1. NbCrB₈ (C2/m, #12): rSCAN electronic density of states near the Fermi level (within about 0.4 eV) 0.224 states/eV per atom
2. Ta5Si3 (Fmmm), Au substituting for Si (10-fold site), 1 in 12: DFT (PBEsol) electronic density of states near the Fermi level (within about 0.4 eV) 0.323 states/eV per atom
3. Ta3MnGa2C2 (P3m1): DFT (PBEsol) electronic density of states near the Fermi level (within about 0.4 eV) 0.467 states/eV per atom, spin polarization P close to the Fermi level -4.32 %, highest spin magnetic moment among all atomic sites 1.082 Bohr magnetons
4. Ta3Sn (Pm-3n), Cd substituting for Sn, 1 in 8: DFT (PBEsol) electronic density of states near the Fermi level (within about 0.4 eV) 1.044 states/eV per atom
5. Chevrel-type Mo₆CdS₈, substitutional selenium impurity at the sulfur site (Se_S) (next to 1 Cd and 3 Mo), 1 of 16 replaced: DFT (r2SCAN) electronic density of states near the Fermi level (within about 0.4 eV) 0.542 states/eV per atom
6. Sc₅S₇ (C2/m, #12): r2SCAN+D3(BJ) electronic density of states near the Fermi level (within about 0.4 eV) 0.234 states/eV per atom
7. TiPt₃S₃Te₄Se (Cm, #8): EV93 electronic density of states near the Fermi level (within about 0.4 eV) 0.251 states/eV per atom
8. TaW₈ (I4/mmm, #139): DFT (PBEsol) (remark: doubtful) electronic density of states near the Fermi level (within about 0.4 eV) 0.457 states/eV per atom